DFT results

| formula | space group | system | functional | remark | result |
|---|---|---|---|---|---|
| Bi2SSb6SeTe10 | Pm | - | PBE+D3(BJ) | doubtful: the gap is so narrow that the bands may be crossed or inverted | calculated energy gap 0.08 eV |
| ordered PbSe0.8Te0.2 | R-3m | - | PET-OMat-S (machine-learned potential) | - | mean atomic volume 31.1 Å³/atom |
| ordered GaTe0.5S0.5 | Pmn21 | - | LDA | - | mean atomic volume 26.3 Å³/atom |
| GeSc2Te4 | I-4m2 | (1 0 0)-oriented surface, 5.9-Å-thick slab | LDA | - | VBM depth below vacuum 5.15 eV |